## Co3NiPt2 in C2/m
r2SCAN+rVV10 results
magnetic moment per atom: 1.19 μ_B/atom

## VCsS2O8 in C2/m
r2SCAN results
magnetic moment per atom: 0.17 μ_B/atom

## MoGd2O2 in I4/mmm, [001] axis strained uniaxially by +2%
r2SCAN results
magnetic moment per atom: 3.61 μ_B/atom

## NiPt7 in Fm-3m, [111] axis strained uniaxially by -1%
mBEEF results
magnetic moment per atom: 0.29 μ_B/atom

## OsLaRa2O6 in Fm-3m, (001) biaxial strain, ε = +1%
PBEsol results
magnetic moment per atom: 0.29 μ_B/atom

## CuS2C2O6F6 in P-1
PBEsol+SOC results
magnetic moment per atom: 0.06 μ_B/atom

## Mn5WSc4 in P4/mmm, ↑↓↑↓ spin stacking of (110) planes
PBEsol results
magnetic moment per atom: 0.00 μ_B/atom

## MnWN2 in P63/mmc
r2SCAN results
magnetic moment per atom: 1.24 μ_B/atom

## Ti2FeIr2PdZnGa in I212121, +2.4% uniaxial strain along [100]
vdW-DF2 results
magnetic moment per atom: 0.01 μ_B/atom

## Ni2SiO4 spinel, (001) biaxial strain, ε = +2%
PBEsol results
magnetic moment per atom: 0.57 μ_B/atom

## layered CrLiO2 in R-3m, ↑↓↑↓ spin stacking of (11-20) planes
PBE0 results
magnetic moment per atom: 0.00 μ_B/atom

## Ir2FeNb3Ti6 in Cmmm
r2SCAN results
magnetic moment per atom: 0.03 μ_B/atom

## Ba2NiAs2 in I4/mmm
HSE06 results
magnetic moment per atom: 0.40 μ_B/atom

## Fe6TiGe4Si2 in P6/mmm, [1-100] axis strained uniaxially by -1.5%
PBEsol results
remark: doubtful
magnetic moment per atom: 0.00 μ_B/atom

## Ni3Pt2CoFe2 in Pmmm, 4 GPa
PBEsol results
magnetic moment per atom: 1.28 μ_B/atom

## PtCo2FeN in P4/mmm, 6 GPa
LDA results
magnetic moment per atom: 1.13 μ_B/atom